1. CdIn4P4Se (R3m), (11-20) surface, 4.2 Å film: DFT (PBEsol) E_vac − E_VBM 5.4 eV
2. Sc9Al3O2 (P-3m1): DFT (PBEsol) D(E) averaged from about 0.4 eV below to about 0.4 eV above EF 0.844 states/eV per atom, G_VRH 57.30 GPa, Hill-averaged Young's modulus 142.4 GPa, C11 175.0 GPa, C12 53.17 GPa, C13 49.08 GPa
3. Ru4NiAl5 (P4/mmm): MACE-MPA-0 (machine-learned potential) (remark: without LO-TO splitting) maximum zone-center phonon frequency (no LO-TO splitting) 338 cm-1
4. Ce2Cu2In (P4/mbm): HSE12s (remark: doubtful: the average over energy may be far from the value at the Fermi level itself, and can even change the other way) D(E) averaged from about 0.4 eV below to about 0.4 eV above EF 1.419 states/eV per atom
5. SrLa2Ir6Si6 (Fmmm): DFT (r2SCAN) E_form -1.1 eV atom⁻¹
6. In2CuAu3Sn3 (11-20) surface (P3m1), 6.9 Å film: r²SCAN+SOC work function 4.4 eV
7. Hg3As2Cl2 (P-1): DFT (LDA) calculated largest energy gap near the Fermi level 0.733 eV, calculated E_gap (HOMO-LUMO) 0.733 eV
8. TiIrPt (P63/mmc): DFT (PBEsol) atomic volume 15 Å^3/atom
9. Pu2Pt2In (P4/mbm): optB86b-vdW (remark: not the ground state) magnetic moment per atom 2.1 μB per atom
10. InGaN2 (Cm), As substituting for N (site 8 of 8), 1 in 16: hybrid DFT (HSE06) substitution energy E_sub 1.7 eV
11. Sc5MnCu4 (P4/mmm): DFT (PBEsol) calculated energy gap 0.0 eV
12. Sr2CN2F2 (11-20) surface (P-3m1), 6.0 Å film: SevenNet-l3i5+D3(BJ) (machine-learned potential) surface energy 0.7 J/m²
13. BaAgSn (100) surface (P4/nmm), 12.2 Å film: DFT (PBEsol) work function 3.1 eV
14. FeNiZn2 (110) surface (P4/mmm), 7.4 Å film: DFT (r2SCAN) work function 4.5 eV
15. K5AuI4 (100) surface (I4/mmm), 9.8 Å film: SevenNet-l3i5+D3(BJ) (machine-learned potential) surface energy 0.2 J/m²
16. neptunium trihydride (P-3m1), point defect V_{H}⁰ (site 1 of 3), 48-atom cell: DFT (r2SCAN) D(E) averaged from about 0.4 eV below to about 0.4 eV above EF 0.326 states/eV per atom, net μ_spin per cell 0.001 Bohr magnetons, maximum local spin moment 3.758 Bohr magnetons
17. Zr4InGeN2 (11-20) surface (P-6m2), 6.5 Å film: DFT (PBEsol) surface energy 1.8 J/m²
18. ThOI2 (R3m), sheet, 4 layers: HSE12 calculated Eg (direct) 2.757 eV
19. Nb2V3Al (10-10) surface (P63/mmc), 4.2 Å film: DFT (PBEsol) D(E) averaged from about 0.2 eV below to about 0.2 eV above EF 1.445 states/eV per atom
20. bismuth-I, point defect Be_{Bi}, 1 in 32: DFT (r2SCAN) unit-cell edge length a 4.474 Å, unit cell dimension c 12.65 Å, average distance from the dopant site to its 6 nearest neighbors 3.395 Å, relative change in mean atomic volume -0.629 %
21. CaCuSn (100) surface (P4/nmm), 6.7 Å film: DFT (PBEsol) work function 3.6 eV
22. MnCo5Al4 (P4/mmm), point defect V_{Al}⁰ (site 2 of 2), 40-atom cell, from the pure elements: DFT (r2SCAN) defect formation enthalpy ΔHf 4.1 eV
23. SrGaAlS4 (P4/nbm), (100) surface, 11.0 Å film: hybrid DFT (HSE06) E_vac − E_VBM 7.1 eV
24. MgCd2HgTe4 (Pm), point defect S_{Te} (next to 1 Cd, 2 Hg and 1 Mg), 1 in 16: DFT (PBEsol) substitution energy E_sub -0.3 eV
25. Ag8In (100) surface (I4/mmm), 13.0 Å film: DFT (r2SCAN) D(E) averaged from about 0.2 eV below to about 0.2 eV above EF 0.288 states/eV per atom
26. Sr2ZnO3 (Pnma), point defect P_{O} (site 1 of 3), 1 in 24: DFT (r2SCAN) net μ_spin per cell 1 Bohr magnetons, maximum local spin moment 0.386 Bohr magnetons
27. InGaSSe (P3m1), two-dimensional (2D) nanosheet, 2 layers: r²SCAN+D3(BJ) (remark: doubtful) electron affinity 4.4 eV
28. AuCu3Sn2Bi2 (P3m1): DFT (r2SCAN) unit-cell edge length a 4.319 Å, unit cell dimension c 10.44 Å, density ρ 10.27 g/cm^3, avg. NN distance rNN 2.651 Å, shortest nearest-neighbor distance 2.437 Å
29. CaPd2In7 (100) surface (I4/mmm), 9.2 Å film: PET-OMat-S (machine-learned potential) surface energy 0.6 J/m²
30. SrRhAl4Si2 (P4/mmm), Ag substituting for Rh, 25% Ag: DFT (r2SCAN) unit-cell edge length a 4.246 Å, unit cell dimension c 8.251 Å, average distance from the dopant site to its 8 nearest neighbors 2.620 Å, relative change in mean atomic volume 1.295 %
31. Ti6Ga2O (111) surface (Fm-3m), 4.6 Å film: PBEsol+DMFT maximum PM-phase persistent d-shell moment 0.406 Bohr magnetons, largest instantaneous d-electron local moment 1.685 Bohr magnetons, quasi-particle mass in units of the bare band mass 1.386
32. TiMnIrZn, (110)-oriented slab, about 8 Å thick, with Ta for the outermost Ti: DFT (r2SCAN) calculated energy gap 0.0 eV